Computed values

Within PBEsol, Ti4S7Te [R3m, no. 160] (in the unit cell of Sn4S7Te) is found to have an average distance from each atom to its closest neighbor of 2.408 Å and a mean distance between the titanium site and the 6 closest atoms of 2.533 Å.